DFT results

When a sheet of V2SnPtS4Se4 is calculated with PBE (remark: doubtful: the cell and its end members may not have kept one structure), the energy of mixing from VSnS2Se2 and VPtS2Se2 as such sheets is 5.518 meV/atom.